Calculated properties

At the PET-OMat-S+D3(BJ) (machine-learned potential) level, ZnCu2Cl4 in #111 shows a bulk modulus of 32 GPa.
At the HSE06 hybrid DFT level, MgBa2SeO6 in #225 shows a bulk modulus of 129 GPa.
At the GGA-PBEsol level, Ga2AlZr in #123 shows a bulk modulus of 106 GPa.
According to PET-OMAD-S (machine-learned potential), AgAlO2 in P63/mmc has a bulk modulus of 165 GPa.
At the PET-OMat-S+D3(BJ) (machine-learned potential) level, Zn4MgS3Te2 in #44 shows a bulk modulus of 59 GPa.
At the GGA-PBEsol level, Bi2HgF8 in #12 shows a bulk modulus of 36 GPa.
At the SevenNet-l3i5 (machine-learned potential) level, Ti2W2Ge3Si5 in #99 shows a bulk modulus of 174 GPa.
At the rVV10 level, SiGe2P3 in P-1 shows a bulk modulus of 41 GPa.
According to PET-OMAD-S (machine-learned potential), Pt3NiSc4Sb4 in #215 has a bulk modulus of 115 GPa.
According to PET-MAD-S 1.6 (machine-learned potential), NbTi3CN3 in #160 has a bulk modulus of 255 GPa.
At the GGA-PBEsol level, VNiP2 in #194 shows a bulk modulus of 192 GPa.
At the PET-OMat-S (machine-learned potential) level, Sn2YMg in #123 shows a bulk modulus of 56 GPa.
According to GGA-PBEsol, Zr3C2S in #194 has a bulk modulus of 194 GPa.
According to GGA-PBEsol, BaS2 (barium disulfide) in #140 has a bulk modulus of 48 GPa.
At the GGA-PBEsol level, AcKPH in #129 shows a bulk modulus of 47 GPa.
At the PET-OMAD-S (machine-learned potential) level, Ir4Al3Sc in #229 shows a bulk modulus of 215 GPa.
According to PET-OMat-S (machine-learned potential), chalcopyrite InAuTe2 has a bulk modulus of 42 GPa.
According to rVV10, NbWS3Se in P3m1 has a bulk modulus of 54 GPa.
At the GGA-PBEsol level, SrB2O4 in Cccm shows a bulk modulus of 102 GPa.
According to SevenNet-l3i5 (machine-learned potential), Rh6WMo2Mg3 in #65 has a bulk modulus of 140 GPa.
At the GGA-PBEsol level, Zr2CTe in #194 shows a bulk modulus of 149 GPa.
According to HSE06 hybrid DFT, IrSc2Mg in #123 has a bulk modulus of 73 GPa.
According to GGA-PBEsol, AgRb5O2Te in #123 has a bulk modulus of 22 GPa.
At the r2SCAN meta-GGA level, AgCaYF6 in P3 shows a bulk modulus of 96 GPa.
At the PET-OMAD-S (machine-learned potential) level, Zr5Sc in #189 shows a bulk modulus of 82 GPa.
According to PET-OMat-S (machine-learned potential), Au4Pd4Ge in #139 has a bulk modulus of 135 GPa.
According to DFT-LDA, TlKS5 in #8 has a bulk modulus of 20 GPa.
At the GGA-PBEsol level, LuLaMgSiO6 in #146 shows a bulk modulus of 163 GPa.
At the GGA-PBEsol level, CdPb3Se3Te in #160 shows a bulk modulus of 55 GPa.
At the GGA-PBEsol level, AlHfSc in #129 shows a bulk modulus of 78 GPa.
According to MACE-MPA-0 (machine-learned potential), GaInLi2Se4 in #82 has a bulk modulus of 31 GPa.
According to PET-OMat-S (machine-learned potential), Mg2NiGa3 in Pmm2 has a bulk modulus of 62 GPa.